First-principles data

At the rVV10 level, rhombohedral AuCs5As2 (R-3m) shows a calculated lowest direct band-gap energy E_dir of 1.054 eV.
At the PBEsol level, AgBi3O6 (P2/m) shows a calculated lowest direct band-gap energy E_dir of 0.738 eV.
According to evGW0@r2SCAN, orthorhombic HgLi2GeS2Se2 (Fmm2) ((001) in-plane biaxial strain of +2%, no out-of-plane cell relaxation) has a calculated lowest direct band-gap energy E_dir of 2.561 eV.
According to GAM, PbNb2O6 (Pmma) has a calculated lowest direct band-gap energy E_dir of 2.298 eV.
According to HSE06, semseyite (Pb9Sb8S21) (under +2.25% shear between [100] and [010]) has a calculated lowest direct band-gap energy E_dir of 2.293 eV, a strain energy per atom of 0.830 meV atom⁻¹ and a shear component of the stress tensor of 0.437 GPa. When unstrained Pb9Sb8S21 (semseyite, C2/c) is measured, the band gap is 1.5 eV.
According to HSE06, hexagonal SnCa6Sr6Si5 (P-6) ((0001) in-plane biaxial strain of +1.5%, no out-of-plane cell relaxation) has a calculated lowest direct band-gap energy E_dir of 0.362 eV.
At the GW (G0W0 from HSE06) level, orthorhombic CH4N2Se (Pmc2_1) (constrained to the CH4N2S lattice) (remark: doubtful: a control may not isolate what it is meant to, or may not be quite as described) shows a calculated lowest direct band-gap energy E_dir of 5.551 eV.
At the DD-RSH-CAM level, Mg2LaTaO6 (R-3) (+3% uniaxial strain along [11-20]) shows a calculated lowest direct band-gap energy E_dir of 6.901 eV.
At the HSE06 level, LiCuZnHfS4 (P222) (-2% uniaxial strain along [010]) shows a calculated lowest direct band-gap energy E_dir of 2.659 eV, a directionally averaged hole effective mass (harmonic mean) of 1.384 m_0, a strain energy per atom of 0.994 meV atom⁻¹ and a uniaxial tensile stress (negative in compression) of -0.701 GPa.
According to RS-DDH, tetragonal AuLa2LiO2Se2 (P-4m2) has a calculated lowest direct band-gap energy E_dir of 2.252 eV.
According to PBEsol, Cd2InSbO6 (R3) (+1.5% uniaxial strain along [0001]) has a calculated lowest direct band-gap energy E_dir of 0.625 eV.
According to SCAN+rVV10, rhombohedral Al2Sc3Y3N8 (R3m) has a calculated lowest direct band-gap energy E_dir of 1.238 eV.
At the PBEsol level, Zn5CdSiO8 (Immm) shows a calculated lowest direct band-gap energy E_dir of 0.655 eV.
According to HSE06+D3(BJ), zinc blende cadmium selenide has a calculated lowest direct band-gap energy E_dir of 1.605 eV and a total energy with respect to the NiAs structure type of -85.26 meV atom⁻¹. As measured, it has a band gap of 1.7 eV (zincblende, 300 K).
At the HSE06 level, Al7As3P4 (R3m) shows a calculated lowest direct band-gap energy E_dir of 2.934 eV.
At the SOGGA11 level, orthorhombic carbon dioxide (Cmce) (under an applied pressure of 2 GPa) shows a calculated lowest direct band-gap energy E_dir of 7.819 eV.
At the optB88-vdW level, monoclinic C2I4O2Pt2 (C2/c) shows a calculated lowest direct band-gap energy E_dir of 1.566 eV.
According to HSE06, GaInAl2N4 (C2/m) (+1.5% uniaxial strain along [001]) has a calculated lowest direct band-gap energy E_dir of 3.592 eV, a strain energy per atom of 2.130 meV atom⁻¹ and a uniaxial tensile stress (negative in compression) of 4.563 GPa.
At the HSE06 level, SrScAuSe3 (P21/m) shows a calculated lowest direct band-gap energy E_dir of 0.581 eV.
According to GW (G0W0 from PBEsol), monoclinic AgH4C2N3Se2 (P2_1/c) (constrained to the AgH4C2N3S2 lattice) has a calculated lowest direct band-gap energy E_dir of 3.119 eV.
At the rev-vdW-DF2 level, O1-nickel dioxide (under +1.12% shear between [11-20] and [1-100]) shows a calculated lowest direct band-gap energy E_dir of 0.943 eV.
According to GW (G0W0 from PBE), rhombohedral HfCdF6 (R-3) (under an applied pressure of 6 GPa) has a calculated lowest direct band-gap energy E_dir of 9.117 eV.
At the MGGAC level, monoclinic ZrHfMg2N4 (P2/m) (under biaxial strain of -1% in the (001) plane) shows a calculated lowest direct band-gap energy E_dir of 1.693 eV.
At the rev-vdW-DF2 level, trigonal AlGeTe3 (P-31m) shows a calculated lowest direct band-gap energy E_dir of 0.984 eV.
According to HSE06, HP-clinoenstatite magnesium metasilicate (under +1.8% shear between [001] and [010]) has a calculated lowest direct band-gap energy E_dir of 6.802 eV, a strain energy per atom of 0.974 meV atom⁻¹ and a shear component of the stress tensor of 1.721 GPa. Experimentally, unstrained MgSiO3 (enstatite, Pbca) has a band gap of 8.8 eV (300 K, normal-incidence specular reflectance).
At the HSE06 level, orthorhombic Ge2SeS3 (Pmc2_1) (remark: doubtful) shows a calculated lowest direct band-gap energy E_dir of 1.098 eV.
At the r2SCANh level, YLu2NbO7 (Cmcm) shows a calculated lowest direct band-gap energy E_dir of 4.089 eV.
According to HSE06, orthorhombic TaCs3Se3Te (Cmc2_1) (constrained to the Rb3TaSe3Te lattice) has a calculated lowest direct band-gap energy E_dir of 2.849 eV.
At the HSE12 level, As2SO2 (C2) (+1.5% biaxial strain in the (001) plane) shows a calculated lowest direct band-gap energy E_dir of 4.359 eV.
At the LDA level, monoclinic C6H8N2O2S (P2_1/c) shows a calculated lowest direct band-gap energy E_dir of 3.002 eV.
At the sX-LDA level, BaCaAl2O5 (Cm) (on the lattice of SrCaAl2O5) shows a calculated lowest direct band-gap energy E_dir of 3.984 eV and a median optical transition energy E_med of 11.11 eV.
At the HSE06 level, Ca2TiO4 (I4/mmm) shows a calculated lowest direct band-gap energy E_dir of 3.745 eV and a median optical transition energy E_med of 8.783 eV.